First-principles data

RuSrO4 (space group I4_1/amd, tetragonal)
functional: DFT-r2SCAN
band gap pressure coefficient: -10.6 meV/GPa
calculated bandgap volume deformation potential αV: 0.68 eV
calculated slope of the minimum direct gap vs. ln(V/V0): 0.07 eV
d ln μ/d ln V of the magnetic moment μ: 0.07
bulk modulus −V(∂P/∂V): 63.9 GPa

Sn2Co3Y (space group P6/mmm, hexagonal)
functional: DFT-r2SCAN
ρλ product along the least favorable axis: 27.2 ×10⁻¹⁶ Ω m²

indium monosulfide (space group C2/m, monoclinic)
functional: r2SCAN+rVV10
formation energy from the elements: -0.70 eV per atom
measured: InS (Pnnm): formation enthalpy -138.1 kJ/mol (298.15 K)

Ru2CoLa2 (space group Immm, orthorhombic)
functional: DFT-r2SCAN
bare conduction-electron plasma energy Ep: 3.78 eV
minimum Drude plasma frequency over polarization directions: 3.37 eV
energy of the lowest plasmon mode: 10.06 eV
solar absorptance of an opaque sample: 41 %
VLT (10 nm film): 18 %
spectral width of the indefinite-permittivity range: 0.00 eV